{"formula": "Hf3S2Te4", "sg": "P3m1, #156", "xc": "HSE06", "calculated energy gap [eV]": 0.0}
{"formula": "Rb2NaCoH6 (rubidium sodium cobalt hydride)", "sg": "P-3m1, #164", "xc": "HSE06", "calculated energy gap [eV]": 4.2}